Relaxed structures from a DFT study of interstitial O near the interface of amorphous HfO2 on amorphous InGaZnO4

They can include metastable forms and reference structures, such as a clean host or a free molecule. Learned potentials proposed many of the starting structures, and made any amorphous part.

A periodic cell (Ga40Hf80In40O321Zn40, charge -1, net moment 1 μB), relaxed in HSE06:
521
Lattice="11 11 0 -11 11 0 0 0 26.3517" pbc="T T T"
O 7.915 12.093 0.049
O -4.957 8.426 0.126
O 6.048 8.428 0.105
O -3.095 12.091 0.06
In 1.705 9.334 0.246
In -9.306 9.331 0.257
O 4.336 5.747 0.432
O 4.34 16.747 0.431
O -5.828 11.102 0.497
O 5.172 11.109 0.47
Ga 0.832 4.328 0.716
O -7.587 8.298 0.671
O 3.422 8.305 0.665
Ga 0.832 15.338 0.71
In -1.399 2.089 0.946
O -0.633 5.604 0.875
In -1.409 13.108 0.931
O -0.639 16.612 0.867
Zn -5.798 13.042 1.021
Zn 5.212 13.042 1.021
O 0.176 7.975 1.127
O 0.166 18.984 1.135
O -3.333 9.807 1.515
O 7.664 9.8 1.491
Zn -4.061 7.468 1.598
Zn 6.954 7.502 1.597
O -3.834 5.41 1.684
O -3.831 16.43 1.682
In -6.191 9.577 1.829
In 4.84 9.589 1.819
In -1.309 9.521 1.878
O -10.274 10.3 1.875
O 0.737 10.296 1.869
In -9.127 12.029 1.94
In 1.886 12.04 1.928
In -1.315 20.551 1.901
O 0.719 2.816 1.98
O 1.816 5.357 1.982
O 0.72 13.825 1.971
O 1.812 16.375 1.965
Zn -3.746 11.611 2.054
Zn 7.266 11.614 2.05
Ga -2.021 5.501 2.219
In 3.615 6.616 2.2
O -7.381 13.148 2.229
O 3.627 13.165 2.216
Ga -2.017 16.525 2.215
In 3.605 17.612 2.196
O -2.25 7.442 2.312
O -2.242 18.463 2.323
O -4.414 13.423 2.385
O 6.605 13.437 2.372
Ga 0.628 6.763 2.464
Ga 0.628 17.773 2.47
O -1.787 14.679 2.631
O -1.782 3.657 2.655
O 9.255 11.839 2.679
O -1.761 11.891 2.686
O -5.684 7.757 2.79
O 5.325 7.757 2.775
O 3.209 10.459 2.844
Zn 2.942 3.793 2.902
O -7.825 10.44 2.869
Zn 2.932 14.792 2.907
Zn -4.811 15.225 2.924
Zn 6.18 15.224 2.957
O 1.967 7.826 3.101
O 1.959 18.834 3.123
O 5.86 10.874 3.345
O -5.162 10.849 3.394
O 4.489 4.895 3.462
O 4.474 15.92 3.465
O -0.56 5.924 3.628
Ga -9.421 9.615 3.61
Ga 1.647 9.618 3.572
O -0.568 16.934 3.623
Zn -6.781 11.928 3.736
Zn 4.249 11.954 3.747
In 0.084 3.846 3.793
Zn -2.858 13.448 3.843
In 0.067 14.853 3.781
O -0.749 9.289 3.933
Zn 8.107 13.446 3.87
O -0.709 20.303 3.963
O -9.827 11.588 4.148
O 1.214 11.604 4.103
O -3.385 6.003 4.53
In -1.934 7.598 4.521
O -3.372 17.004 4.549
In -1.921 18.611 4.533
O 1.975 4.011 4.584
In -0.814 11.362 4.603
O 1.941 15.057 4.561
In 10.138 11.372 4.67
In -5.277 7.19 4.761
In 5.755 7.2 4.752
Ga -4.176 10.377 4.843
O 3.647 6.826 4.935
O 7.244 8.671 4.886
Ga 6.798 10.411 4.857
O -3.765 8.641 4.989
O -4.232 14.273 5.033
O 6.721 14.321 5.015
O 3.616 17.819 4.999
O -0.778 2.636 5.207
O -2.835 11.655 5.241
O 8.101 11.747 5.238
O -0.806 13.632 5.187
O 2.048 9.42 5.42
O -7.278 12.694 5.426
O 3.688 12.863 5.371
O -9.025 9.414 5.477
In 3.613 4.836 5.555
In 3.606 15.794 5.552
Ga -3.771 4.837 5.896
Ga -3.762 15.815 5.896
Ga 2.981 8.007 6.128
O 5.656 11.082 6.117
In -9.015 11.613 6.121
In 2.033 11.642 6.078
Zn 5.461 13.104 6.054
Zn -5.573 13.152 6.073
Ga 2.939 19.009 6.174
O -5.393 5.624 6.318
O -5.04 11.088 6.322
O -5.389 16.601 6.304
O -1.107 7.49 6.456
O -0.042 10.739 6.493
O -1.08 18.478 6.456
O -0.124 21.795 6.615
O 4.737 8.418 6.72
O -6.291 8.481 6.71
Zn 0.366 8.788 6.752
Zn 0.313 19.837 6.808
Ga -0.353 3.045 6.949
Ga -0.367 14.039 6.932
Ga -3.259 11.967 7.086
O 8.002 9.938 7.185
Ga 7.85 11.842 7.216
O 0.066 4.761 7.429
O -2.681 4.875 7.382
O 1.795 7.417 7.377
Ga 4.842 10.12 7.421
O 0.067 15.749 7.414
O -2.671 15.869 7.384
Ga -6.138 10.146 7.461
O 1.777 18.461 7.467
O 1.026 1.943 7.639
O 3.283 4.505 7.58
Ga -1.251 6.079 7.58
O 0.997 12.915 7.593
O 3.258 15.514 7.571
Ga -1.244 17.072 7.578
Zn 5.556 6.941 7.74
Zn -5.482 6.981 7.729
O -7.88 10.703 7.704
O 3.09 10.678 7.674
O 6.524 13.103 7.69
O -4.517 13.238 7.701
O -1.766 2.146 7.779
O -1.801 13.155 7.765
Zn 1.735 5.606 8.106
O -2.548 10.586 8.072
Zn 1.719 16.617 8.112
In -0.607 11.374 8.43
In 10.483 11.493 8.636
O 7.202 7.205 8.701
O -3.837 7.295 8.676
O 0.574 9.52 8.83
In -3.244 3.446 8.909
In -3.191 14.449 8.925
O 0.581 20.574 8.897
O -5.258 10.402 9.023
O 5.683 10.374 8.997
O 8.415 11.057 9.03
Zn 2.032 13.258 9.15
Zn 2.092 2.28 9.172
In 7.556 9.152 9.176
Ga 2.357 9.981 9.238
Ga 4.191 15.541 9.241
O 4.463 17.466 9.247
Ga 4.217 4.531 9.267
O 4.515 6.42 9.277
O -0.762 6.662 9.321
In -3.455 9.195 9.262
Ga -8.619 9.994 9.271
O -0.725 17.62 9.32
Zn -5.471 12.367 9.447
Zn 5.497 12.351 9.418
O -7.012 13.678 9.54
O 3.933 13.676 9.532
O 6.068 15.526 9.912
O -7.37 8.913 10.043
O 3.602 8.88 10.002
O -4.874 15.472 10.011
O 2.402 5.392 10.119
Ga -0.117 8.316 10.058
O 2.399 16.37 10.119
Ga -0.082 19.283 10.066
O -8.817 11.479 10.273
O 2.148 11.454 10.262
O -3.807 12.949 10.285
O 7.074 13.069 10.344
O -0.906 11.889 10.393
O -1.977 3.967 10.526
In -4.684 6.591 10.528
Ga 3.151 18.126 10.54
O -0.802 1.171 10.603
In 6.338 6.591 10.556
Ga 3.151 7.124 10.553
O -1.739 9.01 10.591
O -1.985 14.945 10.609
O -1.702 19.926 10.588
Ga -1.366 5.67 10.774
Ga -1.377 16.673 10.782
O 1.356 13.732 10.943
O 1.454 2.75 10.971
O 6.486 8.758 11.039
O 1.37 7.88 11.063
O -4.518 8.764 11.082
Ga -6.085 9.825 11.133
Ga 4.913 9.812 11.059
O 1.403 18.863 11.075
In 8.29 11.635 11.193
O -5.934 11.65 11.31
O 5.032 11.634 11.275
In -2.663 11.67 11.377
Zn 0.652 11.608 11.549
In 3.392 12.823 11.545
O -2.829 6.411 11.593
In -7.559 12.856 11.578
Ga 1.704 15.384 11.632
O -2.825 17.398 11.629
Ga 1.746 4.405 11.66
Zn -10.24 11.638 11.651
Zn -4.2 14.369 11.694
Zn 6.718 14.325 11.751
O 0.005 5.151 11.886
O -6.458 6.723 11.861
O 4.555 6.739 11.88
O -0.002 16.194 11.907
O 3.562 3.925 12.118
O 3.486 14.892 12.162
In -1.153 3.142 12.346
In -2.424 8.433 12.523
In -1.132 14.242 12.482
In -2.417 19.436 12.505
O 0.289 9.945 12.562
O 0.358 20.959 12.571
O -6.736 9.411 12.822
O 4.244 9.413 12.761
Ga 4.496 5.231 12.896
Ga 1.04 8.312 12.944
O 8.18 10.519 12.923
O 7.937 13.129 12.87
O -3.057 13.17 12.895
Ga 4.44 16.224 12.884
O -2.907 10.499 13.015
Ga 1.063 19.317 12.963
O 6.165 15.527 13.133
O -0.215 12.565 13.191
O -4.79 15.529 13.169
O -0.188 1.601 13.283
O -0.617 7.454 13.313
O -8.346 12.021 13.31
O 2.65 12.017 13.305
O 2.011 6.699 13.43
O -0.6 18.482 13.351
Zn -5.452 8.252 13.528
Zn 5.527 8.264 13.478
O 2.02 17.698 13.46
O 1.276 3.939 13.594
O 1.171 14.914 13.593
Zn -3.206 5.759 13.663
Zn -3.234 16.81 13.722
O -3.753 7.6 13.821
O 7.237 7.651 13.82
O -1.572 4.542 13.934
Zn -0.714 10.723 13.947
Zn 10.22 10.74 13.854
O -1.603 15.611 13.997
Hf 0.228 5.692 14.086
Zn 3.277 10.316 14.125
Hf 0.235 16.728 14.125
Zn -7.73 10.328 14.158
Hf 1.458 2.141 14.472
Hf 1.449 13.117 14.456
Hf -3.56 11.974 14.633
Hf 7.452 11.98 14.584
O 4.266 5.516 14.718
O 1.844 8.854 14.73
O 4.266 16.524 14.712
O 1.865 19.851 14.755
O -5.324 13.261 15.089
O 5.676 13.266 15.071
Hf 2.983 7.14 15.25
O 4.717 8.205 15.314
O 8.98 10.882 15.348
Hf 2.997 18.143 15.28
O -6.267 8.201 15.353
O -2.015 10.897 15.386
Hf -5.323 15.24 15.408
Hf 5.677 15.241 15.394
O -10.295 11.321 15.537
O 0.684 11.317 15.508
O -3.626 5.157 15.602
O -4.884 10.835 15.735
O 6.104 10.833 15.696
O 8.463 13.345 15.69
O -2.541 13.364 15.715
O -3.65 16.207 15.68
O 1.652 5.67 15.811
O 2.897 13.615 15.837
O 1.657 16.664 15.83
O 0.139 2.797 15.949
O -0.793 5.995 15.869
O -8.087 13.62 15.867
O 0.127 13.792 15.934
O -0.787 17.016 15.91
O 3.365 10.735 16.037
O -7.618 10.735 16.065
Hf -1.805 4.259 16.16
Hf -1.808 15.279 16.196
Hf -0.973 1.144 16.535
Hf -6.463 12.268 16.54
Hf 4.544 12.255 16.511
Hf -0.975 12.163 16.571
Hf -9.682 9.739 16.714
Hf 1.322 9.733 16.704
Hf -5.151 9.05 16.797
Hf 5.845 9.044 16.757
O -3.483 8.041 16.94
O 7.519 8.055 16.929
O 2.405 7.861 17.126
O -0.196 8.255 17.114
O 2.412 18.853 17.149
O -0.186 19.259 17.136
O -5.6 15.287 17.345
O 5.422 15.313 17.337
Hf 0.591 6.403 17.412
Hf 0.603 17.41 17.443
Hf 1.77 3.348 17.486
Hf 1.771 14.352 17.467
O -0.113 4.349 17.645
O -0.116 15.336 17.653
O -0.51 10.6 17.805
O 10.479 10.602 17.802
O -2.685 4.636 17.927
O -5.896 7.423 17.938
O 5.102 7.417 17.909
O 5.859 12.48 18.035
O -2.687 15.617 17.961
Hf -1.95 8.755 18.133
O -5.139 12.479 18.058
Hf -1.953 19.756 18.132
Hf -4.256 6.116 18.178
Hf -4.257 17.109 18.154
O -1.647 1.979 18.264
O 2.27 10.268 18.34
O -1.659 12.966 18.296
O -7.52 13.281 18.275
O 3.484 13.294 18.251
O -8.741 10.269 18.356
O 2.1 5.154 18.544
O -5.896 9.934 18.533
O 5.11 9.931 18.5
O -3.041 10.394 18.554
O 7.965 10.404 18.552
O 1.047 12.978 18.642
O 2.102 16.146 18.552
O 1.043 1.994 18.68
Hf -7.458 8.51 19.025
Hf 3.552 8.509 19.006
O -2.875 7.201 19.215
Hf -5.777 14.219 19.166
Hf 5.222 14.22 19.15
O -2.875 18.186 19.197
Hf -1.178 3.772 19.277
O -0.413 6.157 19.307
Hf -1.172 14.759 19.299
O -0.41 17.138 19.317
Hf -1.32 11.395 19.64
Hf 9.678 11.42 19.62
O -5.163 5.299 19.714
O 1.676 7.786 19.689
Hf 6.318 11.256 19.735
Hf -8.44 11.847 19.691
Hf 2.566 11.849 19.672
O -5.163 16.296 19.702
O 1.668 18.775 19.697
Hf -4.687 11.256 19.754
O -1.009 9 19.959
O -1.018 19.968 19.963
O -4.16 13.518 20.191
O 6.843 13.519 20.17
Hf 1.369 5.78 20.355
O -6.44 12.279 20.385
O 4.564 12.28 20.362
Hf 1.373 16.769 20.37
O -2.374 4.775 20.508
O -2.362 15.765 20.532
O -8.004 9.929 20.622
O 3.006 9.932 20.608
O -10.48 11.171 20.607
O 0.538 11.174 20.605
O -1.287 2.197 20.72
O 0.403 4.053 20.72
O -6.744 7.601 20.669
O 4.263 7.602 20.653
O -1.274 13.177 20.738
O 0.418 15.034 20.72
O -6.829 14.833 20.801
O 4.176 14.83 20.794
Hf -1.747 6.673 20.91
O -2.892 11.163 20.916
O 8.114 11.172 20.907
Hf -1.748 17.675 20.904
Hf 0.806 9.131 21.027
Hf 0.79 20.128 21.035
O 5.993 9.925 21.428
O -8.734 13.005 21.393
O 2.279 13 21.379
O -5.013 9.924 21.45
Hf 4.655 5.73 21.593
Hf 4.66 16.724 21.601
Hf -3.471 3.569 21.739
O 0.154 7.039 21.737
O 0.151 18.023 21.744
Hf -3.483 14.575 21.755
Hf 0.371 2.249 21.866
O -3.073 7.826 21.876
Hf 0.387 13.235 21.868
O -3.08 18.825 21.864
O 2.533 5.937 21.972
O 2.536 16.93 21.983
Hf 4.189 9.236 22.249
O -4.502 5.222 22.291
Hf -6.818 9.231 22.26
Hf -6.881 13.338 22.331
Hf 4.128 13.336 22.321
O -4.51 16.228 22.29
Hf -3.101 9.776 22.391
Hf 7.905 9.777 22.373
O 2.08 8.694 22.596
O -0.932 9.562 22.571
O 2.072 19.69 22.601
O -0.924 20.551 22.567
O -2.069 5.609 22.837
O 4.052 11.237 22.842
O -2.077 16.616 22.848
O -6.962 11.234 22.855
O -4.843 13.445 22.901
O 6.17 13.445 22.885
O -5.921 7.394 23.093
O 5.075 7.4 23.086
O -2.249 2.868 23.2
O 4.129 4.29 23.218
O -2.27 13.874 23.219
O 4.138 15.287 23.215
O 0.59 0.826 23.449
Hf 1.526 6.969 23.435
Hf 1.523 17.966 23.443
O 0.408 3.397 23.526
O 0.599 11.818 23.453
O 0.4 14.39 23.523
Hf -3.766 6.732 23.567
Hf -3.77 17.74 23.564
O -2.497 11.12 24.014
O 8.512 11.123 23.997
O -3.771 8.78 24.112
O 7.232 8.788 24.093
Hf -1.32 4.42 24.318
O -7.761 13.113 24.306
O 3.24 13.114 24.294
Hf -1.322 15.42 24.323
Hf -0.607 10.414 24.369
Hf 10.397 10.411 24.366
O -7.035 9.278 24.505
O 3.964 9.284 24.498
Hf 7.354 12.985 24.543
O 0.087 6.026 24.578
O -4.887 11.333 24.607
O 6.121 11.337 24.588
Hf -3.663 12.991 24.561
O 0.08 17.028 24.582
O 2.942 6.359 24.689
O 2.944 17.356 24.692
O -5.122 5.871 24.902
O 5.871 5.873 24.896
O 0.615 8.638 24.892
Hf -6.883 11.246 24.884
Hf 4.123 11.252 24.877
O 0.618 19.636 24.896
Hf 1.186 2.062 24.998
Hf 1.188 13.063 25
Hf 3.962 4.375 25.18
O -2.506 6.394 25.227
Hf 3.962 15.372 25.178
O -2.518 17.402 25.235
Hf -6.431 7.437 25.325
Hf 4.565 7.444 25.322
O -2.838 3.666 25.48
O -2.828 14.661 25.509
Hf -0.848 7.279 25.848
Hf -3.725 10.031 25.791
Hf 7.28 10.034 25.775
O -5.492 14.114 25.78
O 5.504 14.113 25.776
O -0.19 0.781 25.921
O -0.316 3.319 25.932
O -1.702 9.249 25.879
O -0.198 11.789 25.922
O -0.309 14.326 25.926
Hf -0.854 18.286 25.851
O -1.703 20.253 25.862
O 2.213 3.704 25.997
O 2.215 14.704 25.992
O -8.622 11.377 26.138
O 2.375 11.384 26.127
Zn -4.21 15.807 26.247
Zn -4.224 4.78 26.255
